Compound & Symmetry & Case & Functional & Density of states within about 0.4 eV of the Fermi level [states/eV per atom] \\
\hline
Pt3Au12Ag & P4/mmm & Ga substituting for Au (site 4 of 5), 1 in 24 & r2SCAN & 0.278 \\